Computed values

Q: What does ωB97X-D3(BJ) give for the gas-phase oxidative addition WCp2 + H2S → WHCp2(SH)?
A: The r(S···H) in the product (cleaved bond) is 2.77 angstrom, the Mayer bond index for the cleaved S-H bond in the product is 0.00, the new W–S bond length in the product is 2.46 angstrom, the W–S Mayer bond order in the product (new bond) is 1.00, the new W–H bond length in the product is 1.69 angstrom and the W–H Mayer bond order in the product (new bond) is 0.89.